First-principles data

According to r2SCAN+rVV10, an m-Hf$_{0.5}$Zr$_{0.5}$O$_{2}$ (110) slab in vacuum (P21/c, 8 cation layers) (layer-by-layer Hf/Zr alternation, 1 O per surface exchanged for Cl (2 Cl per O) in a 38 Å² cell) (remark: not checked against measurements; the k-mesh can miss a band edge) has an ionization potential (IP) at the face with the higher vacuum level of 8.43 eV, a depth of the valence band maximum below the lower of the two surface vacuum levels of 8.29 eV, a higher-vacuum-level-side electron affinity of 4.59 eV, an EA (lower-vacuum-level face) of 4.45 eV and a theoretical energy band gap (counting any surface states) of 3.84 eV.